DFT results

[MACE-MPA-0 (machine-learned potential)] Ba₄SrAu₂O₈ (barium strontium gold oxide) in I4/mmm, No. 139: elastic tensor component C11 = 95.92 GPa, elastic tensor component C12 = 96.49 GPa, elastic tensor component C13 = 30.22 GPa, elastic tensor component C33 = 146.0 GPa, elastic tensor component C44 = 21.92 GPa
[MACE-MPA-0 (machine-learned potential)] AgInRuH₆ (silver indium ruthenium hydride) in P312, No. 149 (remark: doubtful: the cell is unstable against strain in DFT): elastic tensor component C11 = 158.5 GPa, elastic tensor component C12 = 107.6 GPa, elastic tensor component C13 = 27.12 GPa, elastic tensor component C33 = 80.42 GPa, elastic tensor component C44 = -5.92 GPa
[DFT-PBEsol] MgTe2 in I4/mcm (remark: doubtful: the cell is unstable against strain in DFT): elastic tensor component C11 = 54.62 GPa, elastic tensor component C12 = 93.06 GPa, elastic tensor component C13 = 19.74 GPa, elastic tensor component C33 = 72.08 GPa, elastic tensor component C44 = 17.96 GPa
[PET-MAD-S 1.6 (machine-learned potential)] HfZrTa₂Si₂ (hafnium zirconium tantalum silicide) in I4mm, No. 107: elastic tensor component C11 = 169.9 GPa, elastic tensor component C12 = 179.6 GPa, elastic tensor component C13 = 75.32 GPa, elastic tensor component C33 = 311.8 GPa, elastic tensor component C44 = 80.83 GPa
[DFT-r2SCAN] RuAuBi2O6 in R3 (remark: doubtful: the cell is unstable against strain in DFT): elastic tensor component C11 = -88.67 GPa, elastic tensor component C12 = 409.3 GPa, elastic tensor component C13 = 50.58 GPa, elastic tensor component C33 = 71.31 GPa, elastic tensor component C44 = 3.10 GPa
[PET-OMat-S (machine-learned potential)] Au-Ag-Cu-Sn compound Au₂AgCu₂Sn in P4̄m2, No. 115: elastic tensor component C11 = 72.16 GPa, elastic tensor component C12 = 84.33 GPa, elastic tensor component C13 = 79.10 GPa, elastic tensor component C33 = 114.9 GPa, elastic tensor component C44 = 17.71 GPa
[PET-OMat-S (machine-learned potential)] Ta-Zr-Zn compound TaZr₄Zn₃ in P4/mmm, No. 123: elastic tensor component C11 = 117.0 GPa, elastic tensor component C12 = 117.1 GPa, elastic tensor component C13 = 94.52 GPa, elastic tensor component C33 = 115.8 GPa, elastic tensor component C44 = 61.59 GPa
[PET-OMat-S (machine-learned potential)] Ca-Mg-Al compound CaMg₂Al₂ in I4/mmm, No. 139 (remark: doubtful: the cell is unstable against strain in DFT): elastic tensor component C11 = 33.46 GPa, elastic tensor component C12 = 51.17 GPa, elastic tensor component C13 = 28.30 GPa, elastic tensor component C33 = 82.10 GPa, elastic tensor component C44 = 30.10 GPa